Calculated properties

At the HSE06 hybrid DFT level, a neutral aluminum-site vacancy (V(Al)) in AlAu3Y4 (Pmm2) (32-site supercell, all Δμ = 0 relative to the elemental phases) (remark: doubtful: it includes the strain energy of another functional's geometry) shows an E_form of 1.38 eV.
According to DFT (PBEsol), a neutral potassium-site vacancy (V(K)) in KNa2NiO2 (I4/mmm) (30-site supercell, all Δμ = 0 relative to the elemental phases) has an E_form of 0.61 eV.
According to DFT-LDA, the neutral sulfur self-interstitial (S(i)) in ordered Hf0.8Zr0.2S1.8Se0.2 (P3m1) (45-site supercell, all Δμ = 0 relative to the elemental phases) (remark: doubtful: it includes the strain energy of another functional's geometry) has an E_form of 0.58 eV.
According to r2SCAN meta-GGA, a neutral Si vacancy (next to 5 Ni, 2 Ru and 6 Si) in RuNi3Si4 (R3) (32-atom cell, from the pure elements) has an E_form of 0.50 eV.
According to PET-MAD-S 1.6 (machine-learned potential), a neutral C vacancy in Hf4SnC2As (P-6m2) (32-atom cell, from the pure elements) has an E_form of 3.42 eV.
According to DFT (PBEsol), a neutral oxygen-site vacancy (V(O)) in In3O2Ti9 (P-3m1) (28-site supercell, all Δμ = 0 relative to the elemental phases) has an E_form of 5.57 eV.
According to DFT (PBEsol), the neutral yttrium self-interstitial (Y(i)) in CS4Se3Y8 (R-3m) (32-site supercell, all Δμ = 0 relative to the elemental phases) has an E_form of 4.59 eV.
At the r2SCAN meta-GGA level, a neutral tungsten-site vacancy (V(W)) in ordered TaW0.5Mo0.5 (F-43m) (32-site supercell, all Δμ = 0 relative to the elemental phases) shows an E_form of 4.35 eV.
At the r2SCAN meta-GGA level, a neutral Al vacancy in YAlCO (R-3m) (32-atom cell, from the pure elements) shows an E_form of 6.02 eV.
At the r²SCAN+D3(BJ) level, a neutral bismuth-site vacancy (V(Bi)) in BiPt2Se3 (R-3m) (48-site supercell, all Δμ = 0 relative to the elemental phases) shows an E_form of 0.10 eV.
According to DFT (PBEsol), a neutral La interstitial in La2PdAs2 (P63/mmc) (30-atom cell, from the pure elements) has an E_form of 1.63 eV.
According to r2SCAN meta-GGA, a neutral Mn-on-Li antisite in LiMnPO5 (P-1) (32-atom cell, from the pure elements) has an E_form of 0.61 eV.
According to r2SCAN meta-GGA, a neutral O vacancy (site 3 of 4) in CdZn6O7 (Imm2) (28-atom cell, from the pure elements) has an E_form of 3.58 eV.
According to r2SCAN meta-GGA, the neutral fluorine self-interstitial (F(i)) in F5PdRb2 (P4/mmm) (32-site supercell, all Δμ = 0 relative to the elemental phases) has an E_form of -1.21 eV.
According to MACE-MPA-0 (machine-learned potential), a neutral oxygen-site vacancy (V(O)) (next to 1 Nb and 1 Ti) in Ba3NbO9Ti2 (P-3m1) (30-site supercell, all Δμ = 0 relative to the elemental phases) has an E_form of 5.87 eV.
At the DFT-LDA level, neutral copper on the gold site (Cu(Au)) (10-fold site) in Au10CaCu2 (P-1) (26-site supercell, all Δμ = 0 relative to the elemental phases) (remark: doubtful: it includes the strain energy of another functional's geometry) shows an E_form of 0.11 eV.
According to DFT (PBEsol), neutral cobalt on the chromium site (Co(Cr)) in Co3Cr (P63/mmc) (supercell of 24 atoms, under cobalt-rich conditions) (remark: doubtful) has an E_form of 0.39 eV.
At the LAK level, a neutral nitrogen-site vacancy (V(N)) (site 1 of 2) in NTaW (P31m) (27-site supercell, all Δμ = 0 relative to the elemental phases) (remark: doubtful: it includes the strain energy of another functional's geometry) shows an E_form of 1.24 eV.
According to PET-OMat-S (machine-learned potential), a neutral palladium-site vacancy (V(Pd)) (site 3 of 5) in CrGaPd14 (P4/mmm) (32-site supercell, all Δμ = 0 relative to the elemental phases) has an E_form of 1.43 eV.
At the HSE06+D3(BJ) level, a neutral Te interstitial in Mo2S3Te (P2/m) (24-atom cell, from the pure elements) (remark: doubtful: it includes the strain energy of another functional's geometry) shows an E_form of 1.61 eV.
At the HSE06+D3(BJ) level, a neutral molybdenum-site vacancy (v(Mo)) (next to 6 S) in MoS3SeV (P3m1) (36-site supercell, all Δμ = 0 relative to the elemental phases) (remark: doubtful: it includes the strain energy of another functional's geometry) shows an E_form of 7.16 eV.
According to DFT (PBEsol), a neutral arsenic-site vacancy (V(As)) in AsScSe (I4/mmm) (30-site supercell, all Δμ = 0 relative to the elemental phases) (remark: doubtful) has an E_form of 0.72 eV.
At the r2SCAN meta-GGA level, a neutral indium-site vacancy (V(In)) in ordered In0.5Ga0.25Al0.25P (Amm2) (32-site supercell, all Δμ = 0 relative to the elemental phases) shows an E_form of 4.74 eV.
At the SevenNet-l3i5+D3(BJ) (machine-learned potential) level, neutral arsenic on the phosphorus site (As(P)) in ordered GaP0.5As0.25Sb0.25 (P-4m2) (32-site supercell, all Δμ = 0 relative to the elemental phases) shows an E_form of 0.12 eV.
At the r2SCAN meta-GGA level, neutral silicon on the platinum site (Si(Pt)) in Ni3PtSi4Zr2 (P-4m2) (40-site supercell, all Δμ = 0 relative to the elemental phases) shows an E_form of 1.87 eV.
At the r²SCAN+SOC level, neutral gold on the palladium site (Au(Pd)) in AuPd (C2/m) (supercell of 36 atoms, under gold-rich conditions) (remark: doubtful: it includes the strain energy of another functional's geometry) shows an E_form of -0.25 eV.
According to r2SCAN meta-GGA, a neutral Pd interstitial in Cs2PdAuO4 (Amm2) (32-atom cell, from the pure elements) has an E_form of 0.33 eV.
According to DFT (PBEsol), a neutral copper interstitial (Cu(i)) in Cl15CoZr6 (Im-3m) (44-site supercell, all Δμ = 0 relative to the elemental phases) (remark: doubtful) has an E_form of 2.12 eV.
According to DFT (PBEsol), the neutral sulfur self-interstitial (S(i)) in S5Sc6 (C2/m) (supercell of 33 atoms, under sulfur-rich conditions) has an E_form of -3.62 eV.
At the optB88-vdW level, a neutral nitrogen interstitial (N(i)) in As2RhZr6 (P31m) (27-site supercell, all Δμ = 0 relative to the elemental phases) (remark: doubtful: it includes the strain energy of another functional's geometry) shows an E_form of -1.74 eV.
At the DFT (PBEsol) level, a neutral selenium-site vacancy (V(Se)) (site 2 of 2) in ordered ZnSe0.75Te0.25 (Amm2) (32-site supercell, all Δμ = 0 relative to the elemental phases) shows an E_form of 3.44 eV.
At the DFT (PBEsol) level, a neutral sulfur-site vacancy (V(S)) in MgPbSSe (P2/m) (32-site supercell, all Δμ = 0 relative to the elemental phases) shows an E_form of 2.43 eV.